r2SCAN meta-GGA gives La2AgNiO5 (space group P4/mbm) an energy of formation of -2.25 eV/atom.
r2SCAN meta-GGA gives PtSc₂Si₂ (space group C2/m) a calculated band gap of 0.00 eV.